Simulation summary

compound	system	method	remark	Fermi level position above the In$_{0.5}$Ga$_{0.5}$As VBM where the stable charge state changes between -1 and -2 [eV]
As dangling bond (backed by one As, one Ga and one In) with added F near the interface of Al2O3 on As-terminated In0.5Ga0.5As(001)	in the In$_{0.5}$Ga$_{0.5}$As, 0.9 Å away from interface 1 with Al$_{2}$O$_{3}$, top (001) face, arsenic termination	TASK	one site in one model; a lower structure may be missing; the passivant doesn't stay bonded at the defect; the defect moves or rebonds away from this site; the same calculation in HSE06 missed its lab check	0.26